First-principles data

* MgCdSe₂ [P3m1]: PET-OMAD-S (machine-learned potential) G_VRH 12.60 GPa, VRH-averaged elastic modulus E 34.72 GPa, elastic stiffness constant C11 65.28 GPa, elastic stiffness constant C12 42.17 GPa, elastic stiffness constant C13 34.51 GPa, elastic stiffness constant C33 73.25 GPa
* Ga₈As₅Sb₃ [Cm]: PET-OMAD-S (machine-learned potential) G_VRH 33.24 GPa, VRH-averaged elastic modulus E 83.28 GPa
* CrMnAs₂ [Pnnm]: SevenNet-l3i5 (machine-learned potential) G_VRH 49.29 GPa, VRH-averaged elastic modulus E 124.3 GPa, VRH Poisson's ratio 0.261, longitudinal sound velocity vl (polycrystalline) 4.827 km/s, polycrystalline shear wave velocity 2.746 km/s, θD from the mean sound velocity 358.4 K
* Ga₂Al₃P₄As [R3m]: MACE-MPA-0 (machine-learned potential) G_VRH 41.63 GPa, VRH-averaged elastic modulus E 107.9 GPa, elastic stiffness constant C11 153.0 GPa, elastic stiffness constant C12 61.87 GPa, elastic stiffness constant C13 49.90 GPa, elastic stiffness constant C33 162.0 GPa
* W₄S₅Te₃ [Pm]: SevenNet-0+D3(BJ) (machine-learned potential) G_VRH 15.09 GPa, VRH-averaged elastic modulus E 41.07 GPa, VRH Poisson's ratio 0.360
* Nb₄Ta₂C₃ [C2/m]: PET-OMAD-S (machine-learned potential) G_VRH 78.37 GPa, VRH-averaged elastic modulus E 208.0 GPa, VRH Poisson's ratio 0.327, longitudinal sound velocity vl (polycrystalline) 5.436 km/s, polycrystalline shear wave velocity 2.755 km/s, θD from the mean sound velocity 383.8 K
* Nb2AsP [Imm2]: PET-OMAD-S (machine-learned potential) G_VRH 85.04 GPa, VRH-averaged elastic modulus E 218.0 GPa
* titanium nickelide austenite: EAM (force field) G_VRH 42.92 GPa, VRH-averaged elastic modulus E 116.0 GPa, elastic stiffness constant C11 145.8 GPa, elastic stiffness constant C12 121.5 GPa, elastic stiffness constant C44 92.58 GPa; vs measured: Young's modulus 83 GPa (austenite), C11 180 GPa (B2), C12 150 GPa (B2), C44 40 GPa (B2); TiNi (phase not stated): shear modulus 27 GPa (parent (austenite) phase)
* Al₃GaS₆ [R3]: MACE-MPA-0 (machine-learned potential) G_VRH 39.44 GPa, VRH-averaged elastic modulus E 103.8 GPa, elastic stiffness constant C11 159.6 GPa, elastic stiffness constant C12 74.99 GPa, elastic stiffness constant C13 53.42 GPa, elastic stiffness constant C33 162.5 GPa
* K₄SnTe₄ [P4̄3m]: SevenNet-0 (machine-learned potential) G_VRH 3.21 GPa, VRH-averaged elastic modulus E 8.58 GPa, elastic stiffness constant C11 15.58 GPa, elastic stiffness constant C12 5.41 GPa, elastic stiffness constant C44 2.33 GPa, VRH Poisson's ratio 0.338
* In₂AlSb₃ [P3m1]: DFT-PBEsol G_VRH 23.00 GPa, VRH-averaged elastic modulus E 59.18 GPa, elastic stiffness constant C11 80.86 GPa, elastic stiffness constant C12 31.34 GPa, elastic stiffness constant C13 26.06 GPa, elastic stiffness constant C33 86.94 GPa
* ErYGaCd [F4̄3m]: PET-OMat-S (machine-learned potential) G_VRH 29.12 GPa, VRH-averaged elastic modulus E 75.38 GPa, elastic stiffness constant C11 79.54 GPa, elastic stiffness constant C12 51.87 GPa, elastic stiffness constant C44 47.68 GPa, VRH Poisson's ratio 0.294
* perovskite potassium trifluoroferrate(II): SevenNet-0 (machine-learned potential) (remark: not the ground state) G_VRH 16.83 GPa, VRH-averaged elastic modulus E 45.87 GPa, VRH Poisson's ratio 0.363, longitudinal sound velocity vl (polycrystalline) 4.747 km/s, polycrystalline shear wave velocity 2.204 km/s, θD from the mean sound velocity 302.6 K
* CaYb [Pmmn]: PET-OMat-S (machine-learned potential) (remark: doubtful: it relaxed to a cell whose proportions differ from the given one's by over 8%) G_VRH 11.98 GPa, VRH-averaged elastic modulus E 31.18 GPa
* barium hexafluoroplumbate(IV) [R3̄m]: SevenNet-0 (machine-learned potential) G_VRH 12.29 GPa, VRH-averaged elastic modulus E 33.76 GPa, elastic stiffness constant C11 61.71 GPa, elastic stiffness constant C12 43.01 GPa, elastic stiffness constant C13 26.49 GPa, elastic stiffness constant C33 86.11 GPa
* W4MoN5 [P-6m2]: PET-OMAD-S (machine-learned potential) G_VRH 116.5 GPa, VRH-averaged elastic modulus E 314.9 GPa, elastic stiffness constant C11 536.2 GPa, elastic stiffness constant C12 212.7 GPa, elastic stiffness constant C13 280.7 GPa, elastic stiffness constant C33 564.8 GPa